First-principles data

AgAu (#51) by r²SCAN → density of states at the Fermi level 0.25 per eV per atom
Sc6SiAs2S3 (C2/m) by r²SCAN → number of 3d electrons per scandium atom in filled states 1.9, band center ε_3d − EF of occupied Sc states -3.22 eV, number of 3p electrons per silicon atom in filled states 3.4, band center ε_3p − EF of occupied Si states -2.11 eV, number of 4s electrons per arsenic atom in filled states 1.6, band center ε_4s − EF of occupied As states -11.52 eV
AgAuSb₄ (#14) by r2SCAN+rVV10 → σ_abs/V for a small spherical nanoparticle in water at λ = 400–700 nm 10 μm²/μm³, σ_abs/V for a small spherical nanoparticle in water at λ = 700–1350 nm 3.5 μm²/μm³
Ra₂BiFeO₆ (#225) by r2SCAN+U → spacing between the uppermost valence band and the next one of like spin 0.38 eV